* SiO₂ (silicon dioxide) (space group No. 152), α-quartz structure, uniaxial tension along [21̄1̄3], all other stress components relaxed: RPBE (remark: the indices depend on the axes' setting, which may be turned 180° about c from the usual one) true stress at 3.8% elongation 4.31 GPa, true stress at 5% elongation 6.45 GPa, true stress at 7.5% elongation 10.8 GPa, true stress at 10% elongation 15.3 GPa, true stress at 12.5% elongation 20.0 GPa, true stress at 15% elongation 24.5 GPa
* single Mg atom on suspended single-layer 1T-SnS₂ with one V_S in the top face: rev-vdW-DF2 on r²SCAN+rVV10 geometries (remark: the same calculation in r2SCAN+rVV10 missed its lab check; a lower state that displaces an atom of the sheet isn't counted) binding energy at the most stable site, relative to the free atom (positive = bound) 3.56 eV, most favorable site energy, adatom on the perfect sheet as reference -1.42 eV